First-principles data

Zr2Fe3Ni in P-43m, no. 215 was studied in r²SCAN, where its net moment equals 0.86 μB per atom.
WMo35N19 in Cm, no. 8 was studied in r²SCAN, where its net moment equals 0.00 μB per atom.
NbTeI in C2/m, no. 12 was studied in r2SCAN+D4, where its net moment equals 0.00 μB per atom.
Within r²SCAN, Fe8Ga in C2/m is found to have a net moment of 2.30 μB per atom.